Simulation summary

Q: What does r2SCAN+rVV10 give for bis(acetylacetonato)dicarbonylruthenium adsorbed on a full inhibitor layer of aniline (bound by aniline → C6H6N* + ½ H2; 4.5 per nm²) on bare TiN(100) surface (in-plane cell area 1.78 nm²)?
A: The shortest distance from the molecule's O to an inhibitor's H is 2.49 Å, the height of the precursor's Ru above the undisturbed layer's top heavy atom is 4.2 Å and the net Bader charge of the adsorbed molecule is -0.02 e.